Task: estimate the LDA result for AlAu [R-3m] (remark: doubtful).
Answer: mean Fermi speed 10.53 10⁵ m/s

Task: estimate the GGA-PBE result for MnCoPt3Ni3 [Pmm2].
Answer: mean density of states in a window of roughly ±0.2 eV centred on E_F 1.088 states/eV per atom, spin polarisation in the vicinity of the Fermi level -55.00 % and maximum spin magnetic moment on a single atom 3.624 Bohr magnetons

Q: What does GGA-PBE give for PZT 50/50 [Amm2] ((001) in-plane biaxial strain of +2.25%)?
A: The hole effective mass m_h* harmonically averaged over directions is 0.611 m_e.

Task: estimate the LAK result for Si2GeC [Cm].
Answer: computed band gap 0.00 eV

Task: estimate the GGA-PBEsol result for MnFePt6 [P4/mmm].
Answer: atomic volume 14.4 A^3/atom

Q: What does GGA-PBEsol give for InYTeSe [Ima2]?
A: The atomic volume is 27.0 A^3/atom.

Q: What does PBE+D3 give for CuZnCl4 [P-4m2] (-2.25% biaxial strain in the (001) plane)?
A: The mean density of states in a window of roughly ±0.2 eV centred on E_F is 0.401 states/eV per atom, the spin polarisation in the vicinity of the Fermi level is -90.47 % and the maximum spin magnetic moment on a single atom is 0.484 Bohr magnetons.

Task: estimate the MACE-MPA-0+D3(BJ) (machine-learned potential) result for Al3B5N8 [Amm2].
Answer: lowest zone-center optical phonon frequency (negative if imaginary) -151.6 cm^-1